First-principles data

[DFT (r2SCAN)] YNiIr2Al4 [R-3m]: volume = 16 Å³ per atom
[DFT (r2SCAN)] tantalum tungsten silicide (TaWSi) [No. 62]: nearest neighbours (W–Si) = 2.47 Å, nearest neighbours (Ta–Si) = 2.62 Å